Calculated properties

a shorted capacitor of tetragonal (P4mm) PbTiO3 (001) between Fe(001) electrodes, 17 cation planes thick, ending in PbO, bcc Fe strained to fit the film, abrupt single-domain model
functional: r²SCAN+rVV10
remark: not checked against measurements
mid-film ε$_⊥$ (vs. bulk clamped to the film's in-plane lattice): -1.2 %
mean out-of-plane polar shift between the cation and anion sublattices in the bulk: 0.41 Å

short-circuited ZrB$_2$/wz-Zn$_{0.67}$Mg$_{0.33}$O/ZrB$_2$ heterostructure (B-terminated electrodes, all layers (0001)-oriented), thickness 8 cation layers, zigzag-chain ordering of the minority cation, ZrB$_2$ in the AlB$_2$ structure strained to the film's in-plane lattice, single domain, abrupt interfaces
functional: r²SCAN+rVV10
remark: not checked against measurements
mid-film ε$_⊥$ (vs. bulk clamped to the film's in-plane lattice): 0.9 %
mean out-of-plane polar shift between the cation and anion sublattices in the bulk: 0.61 Å

short-circuited thin-film capacitor of (001)-oriented P4mm PbZr$_{0.5}$Ti$_{0.5}$O$_3$ contacted by the LaO planes of two LaNiO$_3$(001) electrodes, 17 cation monolayers, terminated by (Zr,Ti)O$_2$ planes, ordered alloy, strained cubic perovskite LaNiO$_3$ fitted to the film, sharp single-domain model
functional: r²SCAN+rVV10
remark: not checked against measurements; the electrode is strained by up to 5.1%
mid-film ε$_⊥$ (vs. bulk clamped to the film's in-plane lattice): -1.3 %